{"formula": "monoclinic HfO2", "sg": "P21/c", "case": "Mg on Hf's site, net spin 0 μB at charge 0 and 1 μB at charge -1", "xc": "DD-r²SCAN", "remark": "one charge is never the lowest (negative U); the host also self-traps holes; such values missed their lab check", "vertical photoionization energy (hole release from charge 0) [eV]": 6.22}